Simulation summary

adsorbate-free β-Si3N4(10-10), C atom (bonded to 2 H, C and O) of intact adsorbed EtOH, surface coverage 0.76 nm⁻² / r2SCAN+rVV10 (remark: a bond of the surface opens) / d(C–H) 1.09 angstrom / r(C-C) 1.50 angstrom / d(C–O) 1.51 angstrom / height along the surface normal, measured from the adsorbate-free slab's topmost heavy atom 3.0 angstrom
interstitial hydrogen in amorphous indium gallium oxide (In:Ga = 1:5), simulation cell of 180 atoms, sample ID 2 / HSE06 (relaxed in HSE06) + transition-state theory with r2SCAN prefactors (remark: a learned potential made the glass; the activation energy is too high, to judge by measurements) / common logarithm of the defect's effective diffusion coefficient in cm² s⁻¹, 100 °C, EF = EC, trapping at charge -1 included -19.1 / common logarithm of the defect's effective diffusion coefficient in cm² s⁻¹, 200 °C, EF = EC, trapping at charge -1 included -15.4 / common logarithm of the defect's effective diffusion coefficient in cm² s⁻¹, 300 °C, EF = EC, trapping at charge -1 included -13.0 / common logarithm of the defect's effective diffusion coefficient in cm² s⁻¹, 400 °C, EF = EC, trapping at charge -1 included -11.3
amorphous In-Ga-Zn oxide (In:Ga:Zn = 3:2:1), O atom (bonded to 2 In and 2 Ga; 3.62 Å from the defect) at interstitial H (charge -1; as H on metal; nearest metals In at 1.8 Å, Ga at 2.4 Å, Ga at 2.9 Å, In at 2.9 Å and Zn at 3.0 Å) / DFT-r2SCAN (remark: such values missed their lab check; a learned potential made the glass; usually not the lowest form at this charge) / ¹⁷O quadrupole coupling C_Q (eQV_zz/h) 2.65 MHz / quadrupole asymmetry parameter η 0.73
Al on Ga's site with added H near the interface of amorphous SiO2 on β-Ga2O3(-201), 2.5 Å into β-Ga2O3 from interface 1 / DFT-HSE06 (remark: one site in one model; includes a wider rearrangement of the stack; its depth differs with its charge; not checked against measurements) / H binding energy at fixed charge state q = +2 (free-atom reference, positive = bound) 3.67 eV / binding energy (positive if bound) relative to a free H atom (Fermi level at the VBM of β-Ga2O3) 5.06 eV
α-Al2O3(0001), clean to start with, with oxygen replaced by 2 chlorine atoms at 2.9 per nm², recoil ejection of AlCl from the surface, kick along the outward normal to the group fragment of 1 Al and 1 Cl as a whole with ligands that it shared with its neighbours, which has 3 Al-O and 1 Cl-Al bonds to the surface and whose Al lies 2.31 Å below the highest atom, 1.37 nm² cell at 0 K / r2SCAN molecular dynamics (remark: not checked against measurements) / outward kinetic energy left to the fragment of 1 Al and 1 Cl once it has escaped (estimated after a recoil of 23.86 eV) 6.78 eV / outward kinetic energy left to the fragment of 1 Al and 1 Cl once it has escaped (estimated after a recoil of 26.68 eV) 10.64 eV
rock-salt MgO with 1 Ti for Mg and 1 Mg vacancy in 16 formula units, lowest arrangement found, stress-free, space group I4/mmm, pseudocubic axes a ≤ b ≤ c, single domain at 0 K and fixed strain / DFT (LDA) (remark: not checked against measurements; r2SCAN+rVV10 misses the rise in permittivity seen in real (Be,Mg)O films) / b-axis relative permittivity between −1 and +1 MV/cm 12.9 / b-axis polarisation at 1 MV/cm relative to zero field 1.06 μC/cm² / ESD at 1 MV/cm along b 0.53 J/cm³
tetragonal STO (I4/mcm), Re substitutional on Ti (Re_Ti), charge +2, spin 1/2, about C1 symmetry, nucleus: O with 1 Re at 1.95 Å, 1 Ti at 2.02 Å and 2 Sr at 2.72 to 2.74 Å, 1.95 Å from the atom with the most spin / DD-PBE0 on HSE06 geometries (remark: some of the distortion may be the host's own) / isotropic ¹⁷O hyperfine constant A_iso -1.88 MHz / electron–nuclear dipolar coupling constant T for ¹⁷O (A∥ = A_iso + 2T) -10.5 MHz / ¹⁷O NQCC -2.87 MHz / local spin population from Voronoi analysis 0.070 electrons
Mo(N(CH3)2)3 on Mo(321) with 13.2 O atoms per nm² preadsorbed, 1.67 nm² surface supercell / rev-vdW-DF2 (remark: the layer has a lower arrangement that the search missed) / total net Bader charge summed over the adsorbate atoms 0.97 e / ΔΦ_ads -2.00 eV / highest harmonic wavenumber of the adsorbate 3083 1/cm